First-principles data

- orthorhombic Ti$_2$WO$_6$ [Pnnm, #58]: r2SCAN+U min(E$_{non}$-FM) − E$_{FM}$ -140.3 meV per magnetic atom
- Sr6LaCuAl4Os4O24 [P1]: r2SCAN+U min(E$_{non}$-FM) − E$_{FM}$ -80 meV per magnetic atom